Computed values

According to r2SCAN meta-GGA, GaMgRu (space group I4mm) has an E_f of -0.26 eV atom⁻¹.
According to r2SCAN meta-GGA, CaNiZn (space group P6₃/mmc) has an E_f of -0.17 eV atom⁻¹.
According to r2SCAN meta-GGA, Hf2TiNi4Si4 (space group Immm) has an E_f of -0.83 eV atom⁻¹.
According to r2SCAN+U, Cl₁₂Pu₇Si (space group R3̄) has an E_f of -2.08 eV atom⁻¹.